Calculated properties

In2SnBr2I2 (P-1), neutral Br-on-I antisite, 35-atom cell, from the pure elements | hybrid DFT (HSE06) (remark: doubtful: it includes the strain energy of another functional's geometry) | formation energy: -0.44 eV
Ru2CoAl3 (P4/nmm), neutral Al-on-Ru antisite (site 2 of 2), 24-atom cell, from the pure elements | DFT (r2SCAN) | formation energy: 0.23 eV
PdCu2Se4 (Imma), neutral Cu-on-Se antisite (next to 2 Cu and 2 Pd), 28-atom cell, from the pure elements | r2SCAN+D3(BJ)-ATM | formation energy: 1.66 eV
Ga3PAsSb (P3m1, no. 156), neutral phosphorus-on-gallium antisite defect (next to 3 As and 1 P), 36 atoms per supercell, pure elements as reference | hybrid DFT (HSE06) (remark: doubtful: it includes the strain energy of another functional's geometry) | formation energy: 2.93 eV
In2GaP2As (I-4m2, no. 119), neutral missing indium atom, 30 atoms per supercell, pure elements as reference | WC (remark: doubtful: it includes the strain energy of another functional's geometry) | formation energy: 3.27 eV
ScGaO3 (R3), neutral Ga-on-Sc antisite (site 1 of 2), 40-atom cell, from the pure elements | hybrid DFT (HSE06) (remark: doubtful: it includes the strain energy of another functional's geometry) | formation energy: 4.19 eV
Ni3Sn4 (R-3m, no. 166), neutral missing tin atom (10-fold site), Sn-rich case, periodic cell with 28 atoms | DFT (r2SCAN) | formation energy: 1.40 eV
Zn3Se2Te (P3m1, no. 156), neutral tellurium self-interstitial, 48 atoms per supercell, pure elements as reference | DFT (PBEsol) | formation energy: 3.08 eV
Cd2Hg2SeTe3 (Amm2), neutral Se-on-Hg antisite, 32-atom cell, from the pure elements | DFT (r2SCAN) | formation energy: 1.51 eV
NaSrTa2O6 (Cmmm, no. 65), neutral oxygen self-interstitial, 30 atoms per supercell, pure elements as reference | SevenNet-l3i5 (machine-learned potential) | formation energy: -0.87 eV
Lu2AlNbO7 (Cm, no. 8), neutral missing oxygen atom (site 2 of 5), 33 atoms per supercell, pure elements as reference | DFT (r2SCAN) | formation energy: 6.78 eV
ScAl2N3 (Cm, no. 8), neutral aluminum-on-scandium antisite defect (site 2 of 2), 36 atoms per supercell, pure elements as reference | DFT-LDA (remark: doubtful: it includes the strain energy of another functional's geometry) | formation energy: 0.37 eV
Cd2OS (Cmc21, no. 36), neutral missing sulfur atom, 32 atoms per supercell, pure elements as reference | PBEsol+D3(BJ) (remark: doubtful: it includes the strain energy of another functional's geometry) | formation energy: 2.91 eV
Sn2GeS3Se3 (P3m1), neutral S-on-Ge antisite, 36-atom cell, from the pure elements | r2SCAN+D3(BJ) | formation energy: 1.74 eV
chalcopyrite CuGaTe2 (I-42d, no. 122), neutral gallium self-interstitial, 32 atoms per supercell, pure elements as reference | PBEsol+D3(BJ) (remark: doubtful: it includes the strain energy of another functional's geometry) | formation energy: 1.19 eV
Y8GaTe4S3 (R-3m, no. 166), neutral nitrogen interstitial defect, 32 atoms per supercell, pure elements as reference | vdW-DF (remark: doubtful: it includes the strain energy of another functional's geometry) | formation energy: -1.09 eV
BaAgAl3 (I4mm, no. 107), neutral missing barium atom, 25 atoms per supercell, pure elements as reference | WC (remark: doubtful: it includes the strain energy of another functional's geometry) | formation energy: 3.43 eV
CsTcCl6 (R-3m, no. 166), neutral technetium self-interstitial, 32 atoms per supercell, pure elements as reference | DFT-LDA (remark: doubtful: it includes the strain energy of another functional's geometry) | formation energy: 1.98 eV
BaO2 (Cmce), neutral Ba vacancy (site 1 of 2), 24-atom cell, O-rich | SevenNet-0 (machine-learned potential) | formation energy: 0.19 eV
ScInGaN3 (C2/m, no. 12), neutral missing nitrogen atom (next to 3 Ga, 1 In and 2 Sc), 24 atoms per supercell, pure elements as reference | LAK (remark: doubtful: it includes the strain energy of another functional's geometry) | formation energy: 3.07 eV
Cd2Zn4S5Se (Cm, no. 8), neutral zinc-on-cadmium antisite defect (next to 4 S), 36 atoms per supercell, pure elements as reference | TM (remark: doubtful: it includes the strain energy of another functional's geometry) | formation energy: -0.30 eV
rhombohedral CsPbF3, neutral missing lead atom, 30 atoms per supercell, pure elements as reference | hybrid DFT (HSE06) (remark: doubtful: it includes the strain energy of another functional's geometry) | formation energy: 4.02 eV
Nb2RuIr9 (P4/mmm, no. 123), neutral missing niobium atom, 48 atoms per supercell, pure elements as reference | DFT (PBEsol) (remark: doubtful) | formation energy: 3.95 eV
ordered Cd0.5Hg0.5Te (P3121, no. 152), neutral copper interstitial defect, 36 atoms per supercell, pure elements as reference | PET-OMat-S (machine-learned potential) | formation energy: 0.71 eV